Calculated properties

With PBEsol, we obtain for a Bi substitutional on Sn (BiSn) (next to 2 Ge and 2 Sn) in ordered Si₀.₅Ge₀.₂₅Sn₀.₂₅ in Pmm2 (1 of 8 replaced) a DOS near EF (about ±0.4 eV) of 0.195 states/eV per atom.
Calculations on Y₂CrFe in R3m with HSE06 yield a DOS near EF (about ±0.4 eV) of 0.762 states/eV per atom.
With v2-sregTM, we obtain for a neutral Nb-on-Au antisite defect (NbAu) in Nb₅Au₂ in I4/mmm (35-atom supercell) a DOS near EF (about ±0.4 eV) of 0.935 states/eV per atom.
Calculations on an Ir substitutional on Rh (IrRh) in WRh₃ in P6₃/mmc (1 of 18 replaced) with r²SCAN+SOC (remark: doubtful: the average over energy may be far from the value at the Fermi level itself, and can even change the other way) yield a DOS near EF (about ±0.4 eV) of 0.683 states/eV per atom.